| Formula | Symmetry | Functional | E_form [eV/atom] |
|---|---|---|---|
| Al3 Co3 Ti2 W1 | Amm2 | GGA-PBEsol | -0.25 |
| Al6PAs2Sb3 | Cm | HSE | -0.44 |